BaSb2Te4 (space group #166) was studied in r2SCAN+rVV10, where its ρ equals 5.952 g/cm3, its avg. NN distance rNN equals 3.140 Å, its lattice parameter along the a axis equals 4.444 Å, its lattice parameter c equals 43.62 Å and its mean distance between the antimony site and the 6 closest atoms equals 3.124 Å.

CuHfPdY (space group #216) was studied in DFT (r2SCAN), where its ρ equals 9.445 g/cm3, its avg. NN distance rNN equals 2.923 Å, its lattice parameter along the a axis equals 6.750 Å and its mean distance between the hafnium site and the 8 closest atoms equals 2.923 Å.

Within DFT (r2SCAN), La2NiPtZn4 (space group #38) is found to have a ρ of 8.496 g/cm3, an avg. NN distance rNN of 2.605 Å, a lattice parameter along the a axis of 7.538 Å, a b-axis length of 4.141 Å, a lattice parameter c of 9.933 Å and a mean distance between the nickel site and the 9 closest atoms of 2.683 Å.

Cu2GeSeTe2 (space group #36) was studied in DFT (r2SCAN), where its ρ equals 5.902 g/cm3, its avg. NN distance rNN equals 2.467 Å, its lattice parameter along the a axis equals 12.44 Å, its b-axis length equals 7.091 Å, its lattice parameter c equals 6.809 Å and its average nearest-neighbor distance around Cu (CN = 4) equals 2.525 Å.

NiAs-type MgS (space group P63/mmc) was studied in DFT (r2SCAN), where its ρ equals 2.661 g/cm3, its avg. NN distance rNN equals 2.601 Å, its lattice parameter along the a axis equals 3.639 Å, its lattice parameter c equals 6.134 Å and its mean distance between the sulfur site and the 6 closest atoms equals 2.601 Å. Measurements on MgS (Fm-3m) find a density of 2.66 g/cm³ (calculated from X-ray cell).

Within DFT (r2SCAN), Cu4MgSn (space group #216) (+1% biaxial strain in the (001) plane) is found to have a ρ of 7.635 g/cm3, an avg. NN distance rNN of 2.605 Å, a shortest Mg nearest-neighbour distance of 2.886 Å, a longest Mg–X distance (X = first-shell neighbor) of 3.039 Å and an ε⊥ (normal to the (001) plane) of -0.792 %.

Within hybrid DFT (HSE06), ordered Li0.5Na0.5Al0.5Ga0.5S2 (space group #82) is found to have a ρ of 2.447 g/cm3, an avg. NN distance rNN of 2.348 Å, a lattice parameter along the a axis of 5.937 Å, a lattice parameter c of 9.814 Å and an average nearest-neighbor distance around Al (CN = 4) of 2.252 Å.

TiNiCuAl (space group F-43m) (+0.5% biaxial strain in the (001) plane) was studied in DFT (r2SCAN), where its ρ equals 6.323 g/cm3, its avg. NN distance rNN equals 2.562 Å, its shortest Cu nearest-neighbour distance equals 2.562 Å, its longest Cu–X distance (X = first-shell neighbor) equals 2.562 Å and its ε⊥ (normal to the (001) plane) equals -0.634 %.